DFT results

[r²SCAN+U+rVV10] TiCl₃ (titanous chloride) (P1̄): largest on-site spin moment (sphere-integrated) = 0.82 Bohr magnetons
[r2SCAN meta-GGA] Co₂FeSc₂ (Immm): largest on-site spin moment (sphere-integrated) = 2.72 Bohr magnetons
[r2SCAN meta-GGA] Pt₈Pd₂Cr (C2/m): largest on-site spin moment (sphere-integrated) = 2.89 Bohr magnetons
[r²SCAN+rVV10] PuTlI₄ (C2/m): largest on-site spin moment (sphere-integrated) = 4.92 Bohr magnetons
[r2SCAN meta-GGA] IrCoMg₄La₂ (Amm2): largest on-site spin moment (sphere-integrated) = 1.64 Bohr magnetons
[r²SCAN+U] CaCrO₅P (C2/c): largest on-site spin moment (sphere-integrated) = 2.26 Bohr magnetons, altermagnetic stabilisation energy, min E_other − min EAM = -1.8 meV per magnetic atom
[r²SCAN+U] PaFe₂LaO₈ (I4̄m2): largest on-site spin moment (sphere-integrated) = 3.78 Bohr magnetons
[r2SCAN meta-GGA] MnCoRuGa (F-43m): largest on-site spin moment (sphere-integrated) = 3.29 Bohr magnetons
[r²SCAN+U] NaVO₅As (P2₁/c): largest on-site spin moment (sphere-integrated) = 0.73 Bohr magnetons, altermagnetic stabilisation energy, min E_other − min EAM = -4.1 meV per magnetic atom
[r²SCAN+U] Pu₂Na₂O₇ (C2/m): largest on-site spin moment (sphere-integrated) = 2.46 Bohr magnetons, altermagnetic stabilisation energy, min E_other − min EAM = -7.9 meV per magnetic atom
[r2SCAN meta-GGA] CuSbP₂O₈ (P2₁/m): largest on-site spin moment (sphere-integrated) = 0.69 Bohr magnetons
[r²SCAN+U] LaMnO4 (I41/amd): largest on-site spin moment (sphere-integrated) = 1.53 Bohr magnetons
[r2SCAN meta-GGA] Fe₂MnGe₂ (Pmma): largest on-site spin moment (sphere-integrated) = 3.51 Bohr magnetons, altermagnetic stabilisation energy, min E_other − min EAM = -119 meV per magnetic atom
[r²SCAN+U] BaFe4O7 (P63/m): largest on-site spin moment (sphere-integrated) = 3.95 Bohr magnetons, avg. spin splitting (VBM − 1 eV to VBM) = 0.008 eV, avg. spin splitting (CBM to CBM + 1 eV) = 0.004 eV, altermagnetic stabilisation energy, min E_other − min EAM = 47 meV per magnetic atom
[r2SCAN meta-GGA] Ag₂Zr (Cmcm): largest on-site spin moment (sphere-integrated) = 0.44 Bohr magnetons
[r²SCAN+U] La2Cu2O5 (C2/m): largest on-site spin moment (sphere-integrated) = 0.56 Bohr magnetons